1. PbGe₃Br₈ [R3̄m]: r2SCAN+rVV10 volume per atom 30.8 Å3/atom
2. Y4Rh3Bi8 [P-4m2]: r2SCAN+rVV10 volume per atom 25.8 Å3/atom